First-principles data

r2SCAN predicts that GaSc₃(10-10) surface (space group P6₃/mmc) (10.7 Å film) has a N(E) within ~0.2 eV of EF of 1.428 states/eV per atom.

SG4 gives CuPd₂Y₃ (space group P-3m1) a N(E) within ~0.4 eV of EF of 0.683 states/eV per atom.

PBEsol predicts that Cu(Pd) (site 3 of 7) in Pd₁₃Fe₃ (space group Amm2) (1 in 26) has a N(E) within ~0.4 eV of EF of 0.948 states/eV per atom, a spin polarization around the Fermi energy of -35.20 % and a largest local spin magnetic moment μ_spin of 3.316 Bohr magnetons.

r2SCAN predicts that CdCu₂SiSe₃Te (space group Cm) has an electron effective mass of 0.10 m0.

optPBE-vdW predicts that Ag(Ru) (site 3 of 3) in Ru₅Y₆Mg (space group C2/m) (1 in 10) has a N(E) within ~0.4 eV of EF of 0.562 states/eV per atom.

PET-OMAD-S (machine-learned potential) predicts that neutral La(Au) (12-fold site) in Zn₃Au₉La (space group P-1) (26-atom cell, from the pure elements) has an E_f of -0.53 eV.

DSH predicts that S substituting for Se (site 1 of 4) in Zn3Al2Se6 (space group R3) (1 in 24) has a calculated widest DOS gap near the Fermi level EF of 3.463 eV and a calculated gap between the highest occupied and lowest unoccupied levels of 3.463 eV.

r2SCAN predicts that a vanadium dopant on a Pd site in kotulskite (palladium monotelluride) (space group P6₃/mmc) (1 in 16) has a ΔE_sub of -0.14 eV.